crystal  case  functional  remark  result
gaseous ZrBr2  name: zirconium dibromide  binary-encounter-Bethe (BEB) theory on G0W0 levels//ωB97X-D3(BJ)  not checked against measurements  electron collisional ionisation rate coefficient in a Maxwellian plasma with kT_e = 2 eV 9.6e-16 m³/s; electron collisional ionisation rate coefficient in a Maxwellian plasma with kT_e = 3 eV 6.1e-15 m³/s; electron collisional ionisation rate coefficient in a Maxwellian plasma with kT_e = 5 eV 3.1e-14 m³/s; electron collisional ionisation rate coefficient in a Maxwellian plasma with kT_e = 10 eV 1.3e-13 m³/s
gaseous ReI3  name: rhenium triiodide  binary-encounter-Bethe (BEB) theory on G0W0 levels//ωB97X-D3(BJ)  not checked against measurements  electron collisional ionisation rate coefficient in a Maxwellian plasma with kT_e = 2 eV 1.4e-15 m³/s; electron collisional ionisation rate coefficient in a Maxwellian plasma with kT_e = 3 eV 9.3e-15 m³/s; electron collisional ionisation rate coefficient in a Maxwellian plasma with kT_e = 5 eV 5e-14 m³/s; electron collisional ionisation rate coefficient in a Maxwellian plasma with kT_e = 10 eV 2.1e-13 m³/s
gaseous CS  name: carbon monosulfide  binary-encounter-Bethe (BEB) theory on G0W0 levels//ωB97X-D3(BJ)  not checked against measurements  electron collisional ionisation rate coefficient in a Maxwellian plasma with kT_e = 2 eV 7.9e-17 m³/s; electron collisional ionisation rate coefficient in a Maxwellian plasma with kT_e = 3 eV 8.4e-16 m³/s; electron collisional ionisation rate coefficient in a Maxwellian plasma with kT_e = 5 eV 6.3e-15 m³/s; electron collisional ionisation rate coefficient in a Maxwellian plasma with kT_e = 10 eV 3.5e-14 m³/s
gaseous Se(NH2)(NHtBu)  name: amido(tert-butylamido)selenium  binary-encounter-Bethe (BEB) theory on Hartree-Fock orbitals with an ωB97M-V threshold  not checked against measurements  electron collisional ionisation rate coefficient in a Maxwellian plasma with kT_e = 2 eV 6.3e-16 m³/s; electron collisional ionisation rate coefficient in a Maxwellian plasma with kT_e = 3 eV 4.4e-15 m³/s; electron collisional ionisation rate coefficient in a Maxwellian plasma with kT_e = 5 eV 2.6e-14 m³/s; electron collisional ionisation rate coefficient in a Maxwellian plasma with kT_e = 10 eV 1.3e-13 m³/s
gaseous NEt2  name: diethylaminyl radical  binary-encounter-Bethe (BEB) theory on G0W0 levels//ωB97X-D3(BJ)  not checked against measurements  electron collisional ionisation rate coefficient in a Maxwellian plasma with kT_e = 2 eV 2.5e-16 m³/s; electron collisional ionisation rate coefficient in a Maxwellian plasma with kT_e = 3 eV 2.3e-15 m³/s; electron collisional ionisation rate coefficient in a Maxwellian plasma with kT_e = 5 eV 1.6e-14 m³/s; electron collisional ionisation rate coefficient in a Maxwellian plasma with kT_e = 10 eV 9.1e-14 m³/s
gaseous W(CO)4  name: tetracarbonyltungsten  binary-encounter-Bethe (BEB) theory on G0W0 levels//ωB97X-D3(BJ)  not checked against measurements  electron collisional ionisation rate coefficient in a Maxwellian plasma with kT_e = 2 eV 1e-15 m³/s; electron collisional ionisation rate coefficient in a Maxwellian plasma with kT_e = 3 eV 5.8e-15 m³/s; electron collisional ionisation rate coefficient in a Maxwellian plasma with kT_e = 5 eV 2.9e-14 m³/s; electron collisional ionisation rate coefficient in a Maxwellian plasma with kT_e = 10 eV 1.3e-13 m³/s
gaseous SiCl3(NH3)  name: amminetrichlorosilicon  binary-encounter-Bethe (BEB) theory on G0W0 levels//ωB97X-D3(BJ)  not checked against measurements  electron collisional ionisation rate coefficient in a Maxwellian plasma with kT_e = 2 eV 5.3e-16 m³/s; electron collisional ionisation rate coefficient in a Maxwellian plasma with kT_e = 3 eV 4.1e-15 m³/s; electron collisional ionisation rate coefficient in a Maxwellian plasma with kT_e = 5 eV 2.6e-14 m³/s; electron collisional ionisation rate coefficient in a Maxwellian plasma with kT_e = 10 eV 1.3e-13 m³/s
gaseous Mo(NtBu)2Me  name: bis(tert-butylimido)(methyl)molybdenum  binary-encounter-Bethe (BEB) theory on G0W0 levels//ωB97X-D3(BJ)  not checked against measurements  electron collisional ionisation rate coefficient in a Maxwellian plasma with kT_e = 2 eV 1.4e-15 m³/s; electron collisional ionisation rate coefficient in a Maxwellian plasma with kT_e = 3 eV 9.5e-15 m³/s; electron collisional ionisation rate coefficient in a Maxwellian plasma with kT_e = 5 eV 5.6e-14 m³/s; electron collisional ionisation rate coefficient in a Maxwellian plasma with kT_e = 10 eV 2.8e-13 m³/s
gaseous AgCl(C2H4)  name: chloro(ethylene)silver  binary-encounter-Bethe (BEB) theory on G0W0 levels//ωB97X-D3(BJ)  not checked against measurements  electron collisional ionisation rate coefficient in a Maxwellian plasma with kT_e = 2 eV 5.1e-16 m³/s; electron collisional ionisation rate coefficient in a Maxwellian plasma with kT_e = 3 eV 3.8e-15 m³/s; electron collisional ionisation rate coefficient in a Maxwellian plasma with kT_e = 5 eV 2.3e-14 m³/s; electron collisional ionisation rate coefficient in a Maxwellian plasma with kT_e = 10 eV 1.1e-13 m³/s
gaseous SnEt  name: ethyltin  binary-encounter-Bethe (BEB) theory on G0W0 levels//ωB97X-D3(BJ)  not checked against measurements  electron collisional ionisation rate coefficient in a Maxwellian plasma with kT_e = 2 eV 1.5e-15 m³/s; electron collisional ionisation rate coefficient in a Maxwellian plasma with kT_e = 3 eV 6.9e-15 m³/s; electron collisional ionisation rate coefficient in a Maxwellian plasma with kT_e = 5 eV 2.9e-14 m³/s; electron collisional ionisation rate coefficient in a Maxwellian plasma with kT_e = 10 eV 1.1e-13 m³/s
gaseous SiOF  name: fluorooxosilicon  binary-encounter-Bethe (BEB) theory on G0W0 levels//ωB97X-D3(BJ)  not checked against measurements  electron collisional ionisation rate coefficient in a Maxwellian plasma with kT_e = 2 eV 6.9e-17 m³/s; electron collisional ionisation rate coefficient in a Maxwellian plasma with kT_e = 3 eV 7.1e-16 m³/s; electron collisional ionisation rate coefficient in a Maxwellian plasma with kT_e = 5 eV 5.5e-15 m³/s; electron collisional ionisation rate coefficient in a Maxwellian plasma with kT_e = 10 eV 3.2e-14 m³/s
gaseous IrO2I2  name: diiododioxoiridium  binary-encounter-Bethe (BEB) theory on G0W0 levels//ωB97X-D3(BJ)  not checked against measurements  electron collisional ionisation rate coefficient in a Maxwellian plasma with kT_e = 2 eV 6.5e-16 m³/s; electron collisional ionisation rate coefficient in a Maxwellian plasma with kT_e = 3 eV 5e-15 m³/s; electron collisional ionisation rate coefficient in a Maxwellian plasma with kT_e = 5 eV 3e-14 m³/s; electron collisional ionisation rate coefficient in a Maxwellian plasma with kT_e = 10 eV 1.4e-13 m³/s
gaseous CCl2I  name: dichloroiodomethyl radical  binary-encounter-Bethe (BEB) theory on G0W0 levels//ωB97X-D3(BJ)  not checked against measurements  electron collisional ionisation rate coefficient in a Maxwellian plasma with kT_e = 2 eV 5.1e-16 m³/s; electron collisional ionisation rate coefficient in a Maxwellian plasma with kT_e = 3 eV 3.8e-15 m³/s; electron collisional ionisation rate coefficient in a Maxwellian plasma with kT_e = 5 eV 2.3e-14 m³/s; electron collisional ionisation rate coefficient in a Maxwellian plasma with kT_e = 10 eV 1.1e-13 m³/s
gaseous Ru(MeCp)H  name: hydrido(methylcyclopentadienyl)ruthenium  binary-encounter-Bethe (BEB) theory on G0W0 levels//ωB97X-D3(BJ)  not checked against measurements  electron collisional ionisation rate coefficient in a Maxwellian plasma with kT_e = 2 eV 1.7e-15 m³/s; electron collisional ionisation rate coefficient in a Maxwellian plasma with kT_e = 3 eV 9.3e-15 m³/s; electron collisional ionisation rate coefficient in a Maxwellian plasma with kT_e = 5 eV 4.5e-14 m³/s; electron collisional ionisation rate coefficient in a Maxwellian plasma with kT_e = 10 eV 1.9e-13 m³/s
gaseous WCl5(NCO)  name: pentachloro(isocyanato)tungsten  binary-encounter-Bethe (BEB) theory on Hartree-Fock orbitals with an ωB97M-V threshold  not checked against measurements  electron collisional ionisation rate coefficient in a Maxwellian plasma with kT_e = 2 eV 2.4e-16 m³/s; electron collisional ionisation rate coefficient in a Maxwellian plasma with kT_e = 3 eV 2.7e-15 m³/s
gaseous HfH2Cl2  name: dichlorodihydridohafnium  binary-encounter-Bethe (BEB) theory on G0W0 levels//ωB97X-D3(BJ)  not checked against measurements  electron collisional ionisation rate coefficient in a Maxwellian plasma with kT_e = 2 eV 2.2e-16 m³/s; electron collisional ionisation rate coefficient in a Maxwellian plasma with kT_e = 3 eV 2.2e-15 m³/s; electron collisional ionisation rate coefficient in a Maxwellian plasma with kT_e = 5 eV 1.6e-14 m³/s; electron collisional ionisation rate coefficient in a Maxwellian plasma with kT_e = 10 eV 8.7e-14 m³/s
gaseous V(iPr)Cl3  name: trichloro(isopropyl)vanadium  binary-encounter-Bethe (BEB) theory on Hartree-Fock orbitals with an ωB97M-V threshold  not checked against measurements; its ionization threshold is unsure  electron collisional ionisation rate coefficient in a Maxwellian plasma with kT_e = 2 eV 3.1e-16 m³/s; electron collisional ionisation rate coefficient in a Maxwellian plasma with kT_e = 3 eV 2.9e-15 m³/s; electron collisional ionisation rate coefficient in a Maxwellian plasma with kT_e = 5 eV 2.2e-14 m³/s; electron collisional ionisation rate coefficient in a Maxwellian plasma with kT_e = 10 eV 1.2e-13 m³/s
gaseous TeOF3  name: trifluorooxotellurium  binary-encounter-Bethe (BEB) theory on G0W0 levels//ωB97X-D3(BJ)  not checked against measurements  electron collisional ionisation rate coefficient in a Maxwellian plasma with kT_e = 2 eV 3.7e-17 m³/s; electron collisional ionisation rate coefficient in a Maxwellian plasma with kT_e = 3 eV 5.4e-16 m³/s; electron collisional ionisation rate coefficient in a Maxwellian plasma with kT_e = 5 eV 5.5e-15 m³/s; electron collisional ionisation rate coefficient in a Maxwellian plasma with kT_e = 10 eV 4e-14 m³/s
gaseous LaCl2(OSiMe3)  name: dichloro(trimethylsiloxo)lanthanum  binary-encounter-Bethe (BEB) theory on G0W0 levels//ωB97X-D3(BJ)  not checked against measurements  electron collisional ionisation rate coefficient in a Maxwellian plasma with kT_e = 2 eV 6.3e-16 m³/s; electron collisional ionisation rate coefficient in a Maxwellian plasma with kT_e = 3 eV 5.6e-15 m³/s; electron collisional ionisation rate coefficient in a Maxwellian plasma with kT_e = 5 eV 3.8e-14 m³/s; electron collisional ionisation rate coefficient in a Maxwellian plasma with kT_e = 10 eV 2e-13 m³/s
gaseous Ta(O)H(OiPr)2  name: hydridodiisopropoxooxotantalum  binary-encounter-Bethe (BEB) theory on Hartree-Fock orbitals with an ωB97M-V threshold  not checked against measurements  electron collisional ionisation rate coefficient in a Maxwellian plasma with kT_e = 2 eV 2.3e-16 m³/s; electron collisional ionisation rate coefficient in a Maxwellian plasma with kT_e = 3 eV 2.6e-15 m³/s
gaseous TaCl4I  name: tetrachloroiodotantalum  binary-encounter-Bethe (BEB) theory on G0W0 levels//ωB97X-D3(BJ)  not checked against measurements  electron collisional ionisation rate coefficient in a Maxwellian plasma with kT_e = 2 eV 5.8e-16 m³/s; electron collisional ionisation rate coefficient in a Maxwellian plasma with kT_e = 3 eV 5.2e-15 m³/s; electron collisional ionisation rate coefficient in a Maxwellian plasma with kT_e = 5 eV 3.5e-14 m³/s; electron collisional ionisation rate coefficient in a Maxwellian plasma with kT_e = 10 eV 1.8e-13 m³/s
gaseous Hf(NEt2)3  name: tris(diethylamido)hafnium  binary-encounter-Bethe (BEB) theory on G0W0 levels//ωB97X-D3(BJ)  not checked against measurements  electron collisional ionisation rate coefficient in a Maxwellian plasma with kT_e = 2 eV 3.7e-15 m³/s; electron collisional ionisation rate coefficient in a Maxwellian plasma with kT_e = 3 eV 1.8e-14 m³/s; electron collisional ionisation rate coefficient in a Maxwellian plasma with kT_e = 5 eV 8.6e-14 m³/s; electron collisional ionisation rate coefficient in a Maxwellian plasma with kT_e = 10 eV 3.8e-13 m³/s
gaseous NbI  name: niobium monoiodide  binary-encounter-Bethe (BEB) theory on G0W0 levels//ωB97X-D3(BJ)  not checked against measurements  electron collisional ionisation rate coefficient in a Maxwellian plasma with kT_e = 2 eV 1.8e-15 m³/s; electron collisional ionisation rate coefficient in a Maxwellian plasma with kT_e = 3 eV 9.5e-15 m³/s; electron collisional ionisation rate coefficient in a Maxwellian plasma with kT_e = 5 eV 4.1e-14 m³/s; electron collisional ionisation rate coefficient in a Maxwellian plasma with kT_e = 10 eV 1.4e-13 m³/s
gaseous Lu(OH)3  name: trihydroxolutetium  binary-encounter-Bethe (BEB) theory on G0W0 levels//ωB97X-D3(BJ)  not checked against measurements  electron collisional ionisation rate coefficient in a Maxwellian plasma with kT_e = 2 eV 2.2e-16 m³/s; electron collisional ionisation rate coefficient in a Maxwellian plasma with kT_e = 3 eV 1.9e-15 m³/s; electron collisional ionisation rate coefficient in a Maxwellian plasma with kT_e = 5 eV 1.3e-14 m³/s; electron collisional ionisation rate coefficient in a Maxwellian plasma with kT_e = 10 eV 6.4e-14 m³/s